Computed values

r2SCAN+U predicts that triclinic Cs$_2$NiN$_4$O$_{12}$(001) [#2] (O-terminated, with O and CsN beneath, from the bulk band edges) has an electron affinity of 2.88 eV.

r2SCAN with HSE06 band edges gives a W antisite on the Mg site in double perovskite calcium magnesium tungstate an unpaired electron number in the q = +4 state of 0.00, an unpaired electron number in the q = +3 state of 1, an unpaired electron number in the q = +2 state of 2, an unpaired electron number in the q = +1 state of 3, an unpaired electron number in the q = 0 state of 2 and an unpaired electron number in the q = -1 state of 1.

r²SCAN predicts that rock-salt barium oxide(210) (terminated by half a layer of BaO, with BaO beneath) has a calculated forbidden gap width at the crystal surface of 2.18 eV.

HSE gives a Cl dopant on an O site in monoclinic Sn$_3$O$_4$ (tritin tetroxide) [#14] (reduced coordinates (0.23, 0.68, 0.5), position 4e) a (+/0) defect level above the top of the valence band of 2.19 eV, a donor ionization energy (+/0) of 0.32 eV, an acceptor ionization energy (0/-) of 2.43 eV and a (0/-) defect level below the bottom of the conduction band of 0.07 eV.